Q: What does r²SCAN give for Be4Cu2La2Ca (space group #65)?
A: The mean formation energy of a set of vacancies is 1.30 eV.